Calculated properties

ZnO, O-site vacancy (V_O), charge +1, spin 1/2, about C3v symmetry, nucleus: Zn with 4 O at 1.96 to 2.01 Å, 5.26 Å from the atom with the most spin, mean of 3 alike / r²SCAN on HSE06 geometries (remark: this charge is never the stable one; the isotropic part lacks core polarization) / ⁶⁷Zn isotropic hyperfine interaction A_iso: 2.12 MHz / ⁶⁷Zn dipolar hyperfine coupling T (A∥ = a_iso + 2T): 0.31 MHz
monoclinic ZnGaInO4 [#10], vanadium-for-Ga substitution, Ga and Zn ordered in rows, charge +1, spin 1/2, about Cs symmetry, nucleus: Zn with 4 O at 1.96 to 2.02 Å, 3.25 Å from the atom with the most spin, mean of 2 alike / r²SCAN on HSE06 geometries (remark: the isotropic part lacks core polarization) / ⁶⁷Zn isotropic hyperfine interaction A_iso: 8.34 MHz / ⁶⁷Zn dipolar hyperfine coupling T (A∥ = a_iso + 2T): 0.25 MHz